rev-vdW-DF2 predicts that the Mo-precovered (19.4 atoms/nm²) Si termination of tetragonal MoSi2(112) with one Cl adatom added (supercell area of 1.24 nm²) (remark: the surface itself rearranges; the layer rearranges into a lower form than its reference) has a shortest Cl-Mo distance (adsorbate Cl, surface Mo) of 2.43 Å.

rev-vdW-DF2 gives atomic Cl coadsorbed with 6.2 preadsorbed I atoms per nm² on Mo(110) (supercell area of 1.12 nm²) a shortest Cl-Mo distance (adsorbate Cl, surface Mo) of 2.45 Å.